{"compound": "ring opening of adsorbed cyclo[CCCH(O)CHCH] to CCHCHCH(C)O* on Ru(101̄1)", "method": "harmonic transition-state theory on r2SCAN+rVV10//rev-vdW-DF2", "remark": "the same calculation in rev-vdW-DF2 missed its lab check on barriers; the saddle has no imaginary mode on a rigid slab; DFT didn't follow the whole path", "log10 of the rate constant of the forward reaction in s⁻¹ at 200 °C": 9.4, "log10 of the rate constant of the forward reaction in s⁻¹ at 300 °C": 10.2, "log10 of the rate constant of the forward reaction in s⁻¹ at 400 °C": 10.7, "common logarithm of the rate constant of the back reaction in s⁻¹ at 300 °C": 2.3}
{"compound": "the reaction Co(C2H5)Cl* → CoCl* + C2H5* on Al/Co-terminated CoAl(110)", "method": "harmonic transition-state theory on r2SCAN+rVV10//rev-vdW-DF2", "remark": "the same calculation in rev-vdW-DF2 missed its lab check on barriers; the energy of spin polarization is rev-vdW-DF2's; the program warned about an electronic state; may be too high, as its change with spin is borrowed; the slab's lower magnetic state isn't used", "log10 of the rate constant of the forward reaction in s⁻¹ at 200 °C": 9.8, "log10 of the rate constant of the forward reaction in s⁻¹ at 300 °C": 10.2, "log10 of the rate constant of the forward reaction in s⁻¹ at 400 °C": 10.5, "log10 of the backward rate constant in site⁻¹ s⁻¹ at 300 °C and unit coverages": 7.2}